With r2SCAN+rVV10, we obtain for PdZrF$_8$ in P2$_1$/c a volumetric mass density of 4.59 g/cm^3, a ΔE vs. competing phases of 29 meV atom⁻¹ and a cohesive energy of 4.46 eV per atom. Calculations on Cs$_2$AuSn (210) in I-42m with r2SCAN yield a specific surface energy of 0.1 J m⁻². Calculations on LiWO$_3$ in Pnma with r2SCAN+U yield a mean atomic volume of 10 Å³ per atom. Calculations on SiO in R-3 with r2SCAN yield a ΔH$_f$ of -2.1 eV per atom. As measured, SiO (amorphous) has a formation enthalpy of -103 kcal/mol, or -2.23 eV/atom. With r2SCAN+rVV10, we obtain for GeSi$_2$P$_4$ in P-42m a net magnetization of 0.0 μB/atom. With r2SCAN, we obtain for Y$_5$N$_4$ in P-3m1 a mean atomic volume of 17 Å³ per atom. With r2SCAN, we obtain for Mg$_4$BeSi$_5$F$_{30}$ in P1 a modulus of rigidity of 40 GPa and an E of 81 GPa. Calculations on Cu$_2$NiWS$_6$ in P2/c with r2SCAN+rVV10 yield a theoretical band-gap energy of 0.0 eV. Calculations on YCoRu (001) in Imma with r2SCAN yield a WF of 3.2 eV. Calculations on AgAu$_4$Zn$_2$Al in P4/mmm with r2SCAN+rVV10 yield a net magnetization of 0.0 μB/atom. Calculations on SnGeS2 in P21 with r2SCAN yield a net magnetization of 0.0 μB/atom. Calculations on HfOs$_3$B (111) in Pm-3m with PBEsol yield a specific surface energy of 3.0 J m⁻². Calculations on Gd$_3$Lu$_5$O$_{12}$ in R-3 with r2SCAN (remark: the magnetic order is undecided) yield a maximum atomic magnetic moment μ$_{max}$ of 6.84 Bohr magnetons, a μ_0M_s of 0.00 T and a lowest energy among non-FM spin configurations, referenced to FM of -2.4 meV per magnetic atom. With HSE06, we obtain for K$_3$RhO$_2$ in Pnma a theoretical smallest valence-to-conduction band separation at the same k-point of 3.25 eV. With PBEsol+DMFT at 600 K, paramagnetic, we obtain for Ba$_2$NbMoO$_6$ in I4$_1$/amd (double counting: following, bands: pbesol, kelvin: 600) a DMFT gap in the paramagnetic phase of 0.6 eV, a largest screened local moment along one axis from paramagnetic DMFT of 2.50 Bohr magnetons and a largest equal-time local moment ⟨m_z²⟩^(1/2) from dynamical mean-field theory (DMFT) of 2.74 Bohr magnetons. Calculations on CoRuO$_2$(BO$_3$) in P-1 with r2SCAN+U yield a volumetric mass density of 5.41 g/cm^3 and a ΔE vs. competing phases of 37 meV atom⁻¹. Calculations on LaHfO in Pmma with r2SCAN+rVV10 yield a volumetric mass density of 9.87 g/cm^3, a ΔE vs. competing phases of 20 meV atom⁻¹, a cohesive energy of 6.66 eV per atom and a D(E$_F$) of 0.52 per eV per atom. With r2SCAN, we obtain for RuTe$_2$ in Pa-3 a volumetric mass density of 8.85 g/cm^3, a ΔE vs. competing phases of 11 meV atom⁻¹ and a cohesive energy of 4.00 eV per atom. In experiments on it, the density is 9.066 g/cm³ (pyrite). Calculations on Mn2SnGe in Cmcm with r2SCAN yield a volumetric mass density of 6.57 g/cm^3, a ΔE vs. competing phases of 221 meV atom⁻¹, a cohesive energy of 3.32 eV per atom and a D(E$_F$) of 0.45 per eV per atom. With r2SCAN, we obtain for Ca$_2$Os$_2$O$_7$ in P3$_1$21 a net magnetization of 0.0 μB/atom. Calculations on Sr$_3$CuNbN$_4$ in P2$_1$/c (nonmagnetic calculation) with r2SCAN yield a mean atomic volume of 18 Å³ per atom. With r2SCAN+rVV10, we obtain for Sc2Si2N4Se in P21/c a ΔH$_f$ of -1.6 eV per atom. With r2SCAN+U, we obtain for NiPd2O3 in C2/m a net magnetization of 0.0 μB/atom. With PBEsol, we obtain for Ti$_3$Fe$_4$Ge$_6$ in P2$_1$/m a maximum atomic magnetic moment μ$_{max}$ of 1.77 Bohr magnetons, a μ_0M_s of 0.00 T, an absolute value of the spin polarization at E$_F$ of 0.00 % and a lowest energy among non-FM spin configurations, referenced to FM of -9 meV per magnetic atom.